{"compound": "NbPt6Si6", "space_group": "P6/mmm", "system": "at 10 GPa", "method": "PBEsol", "a-axis lattice constant [Å]": 5.325, "c-axis lattice parameter [Å]": 7.639, "crystallographic density D_x [g/cm³]": 12.67, "⟨d_NN⟩ [Å]": 2.456, "mean distance d_avg of the 2 nearest atoms from the Nb site [Å]": 2.610}
{"compound": "ordered W0.5Mo0.5Te2", "space_group": "Pm", "system": "+3% (001) biaxial strain, out-of-plane dimension fixed", "method": "PBE", "DOS near E_F (about ±0.4 eV) [states/eV per atom]": 0.366}
{"compound": "Ta2O5", "space_group": "Cm", "method": "r2SCAN", "harmonic average of the effective mass of holes over crystal directions [m_0]": 2.232}
{"compound": "KNbO3", "space_group": "Pm-3m", "system": "+2.25% biaxial strain in the (001) plane", "method": "PBEsol", "E(ε) − E(0) [meV/atom]": 16.66, "half-trace of the in-plane stress tensor (compression negative) [GPa]": 9.222}
{"compound": "ordered Cd0.25Zn0.75S", "space_group": "P3m1", "method": "PBEsol", "softest optical mode frequency at q = 0 (negative if unstable) [1/cm]": 42.99}
{"compound": "Cs4PCl", "space_group": "P-6m2", "method": "PBEsol", "calculated minimum vertical band gap [eV]": 0.549}
{"compound": "inverse spinel magnesium gallate", "space_group": "Imma", "system": "uniaxial [010] strain of -2.4%", "method": "GFN1-xTB (tight binding)", "average volume per atom [Å3/atom]": 10}
{"compound": "ordered Ba0.5Ca0.5Si2", "space_group": "P2/m", "system": "uniaxial [010] strain of -1%", "method": "PBE", "average volume per atom [Å3/atom]": 24}